r²SCAN with HSE06 band edges gives W on Nb's site in Sr2GaNbO6 (I4/m) (remark: further charges may be stable) an emission bandwidth at 300 K for hole capture by a center of charge 0 of 0.70 eV.
r²SCAN with HSE06 band edges gives interstitial Ga in Ga3AlN4 (Cm) an emission bandwidth at 300 K for hole capture by a center of charge +1 of 0.56 eV.
r²SCAN+rVV10 with HSE06 band edges predicts that N substituting for O (N_O) in beta-vanadium pentoxide (2e (0.44, 0.25, 0.32)) has a PL band width W(300 K) for electron capture by the 0 state of 0.60 eV.
r²SCAN with HSE06 band edges predicts that vanadium substituting for Mg in orthorhombic BiMg₂O₆P (Pnma) (Wyckoff site 4c, atomic coordinates 0.41, 0.25, 0.8) has a PL band width W(300 K) for electron capture by the +2 state of 0.75 eV.
r²SCAN with HSE06 band edges predicts that vanadium substituting for Al in Ruddlesden-Popper Al₂La₂O₇Sr (I4/mmm) has a PL band width W(300 K) for electron capture by the +2 state of 0.69 eV.
r²SCAN with HSE06 band edges predicts that Nb substituting for Zr (Nb_Zr) in wadeite (K₂O₉Si₃Zr) has an emission bandwidth at 300 K for hole capture by a center of charge 0 of 0.81 eV.
r²SCAN with HSE06 band edges gives W substituting for Ta (W_Ta) in weberite-type O₇TaY₃ (C222₁) (remark: further charges may be stable) an emission bandwidth at 300 K for hole capture by a center of charge 0 of 0.70 eV.
r²SCAN with HSE06 band edges predicts that Nb substituting for Hf (Nb_Hf) in monoclinic BaHf₂O₅ (C2/m) (atomic position 4i: 0.46, 0, 0.29) has an emission bandwidth at 300 K for hole capture by a center of charge 0 of 0.73 eV.
r²SCAN with HSE06 band edges predicts that C substituting for O (C_O) in beta-lithium orthotantalate (Wyckoff position 8f (0.17, 0.38, 0.86)) has an emission bandwidth at 300 K for hole capture by a center of charge -2 of 0.72 eV.
r²SCAN with HSE06 band edges predicts that a W-on-Zn antisite (W_Zn) in monoclinic strontium zinc tungstate (P2₁/c) (remark: further charges may be stable; The perfect crystal gains by a distortion that a defect or a carrier set off in another calculation, so it is probably unstable at 0 K, and these numbers are for the undistorted form) has an emission bandwidth at 300 K for hole capture by a center of charge +1 of 0.53 eV.
r²SCAN with HSE06 band edges gives a Nb-on-Mg antisite (Nb_Mg) in trigonal Mg₄Nb₂O₉ (P-3c1) (4d (1/3, 2/3, z) with z = 0.31) an emission bandwidth at 300 K for hole capture by a center of charge +2 of 0.72 eV.
r²SCAN+rVV10 with HSE06 band edges gives N substituting for S (N_S) in tetragonal LiSTl (P4/nmm) a PL band width W(300 K) for electron capture by the 0 state of 0.38 eV.
r²SCAN with HSE06 band edges gives Nb substituting for Zr (Nb_Zr) in tetragonal barium zirconate (I4/mcm) (remark: further charges may be stable) an emission bandwidth at 300 K for hole capture by a center of charge 0 of 0.68 eV.
r²SCAN with HSE06 band edges gives Mn on Hf's site in HfO2 (Pca21) (remark: further charges may be stable) an emission bandwidth at 300 K for hole capture by a center of charge -2 of 0.68 eV.
r²SCAN with HSE06 band edges gives Mo on Re's site in Rb2Na3ReO6 (C2/m) (remark: further charges may be stable) a PL band width W(300 K) for electron capture by the 0 state of 0.66 eV.
r²SCAN with HSE06 band edges predicts that Nb substituting for Hf (Nb_Hf) in monoclinic lithium hafnate (C2/c) has an emission bandwidth at 300 K for hole capture by a center of charge 0 of 0.75 eV.
r²SCAN with HSE06 band edges gives N on Al's site in Ca3AlN3 (P21/c) an emission bandwidth at 300 K for hole capture by a center of charge +1 of 0.58 eV.